First-principles data

MnF$_3$ (P6/m)
functional: r2SCAN+U
maximum magnetic moment on an individual atom: 3.31 μ_B
μ_0M_s: 0.75 T
energy by which FM order is favored over the best competing order: 12.6 meV per magnetic atom
lab value: MnF3 (monoclinic, C2/c): ordered moment 4 μB (for Mn, neutron diffraction)

Ni$_2$SeI (Pmmn)
functional: r2SCAN+rVV10
maximum magnetic moment on an individual atom: 0.35 μ_B
μ_0M_s: 0.11 T
magnitude of the spin polarisation P at the Fermi energy: 10 %
energy by which FM order is favored over the best competing order: 0.0 meV per magnetic atom